{"compound": "ferroelectric orthorhombic HfO₂", "system": "Ta atom occupying a Hf lattice site next to a La atom occupying a Hf lattice site, defect charge -1, electron spin 1/2, point symmetry ~C1", "method": "HSE06 hybrid DFT", "remark": "the electron may be partly the host's own", "spin population summed over all Hf atoms [electrons]": 0.05, "spin population summed over all La atoms [electrons]": 0.01, "spin population summed over all O atoms [electrons]": 0.26, "spin population summed over all Ta atoms [electrons]": 0.67}